LDA predicts that the (11-20) PtNiTe<sub>2</sub> surface [R3m] (5.8 Å thick film) has a D(E) averaged from about 0.2 eV below to about 0.2 eV above E<sub>F</sub> of 0.761 states/eV per atom.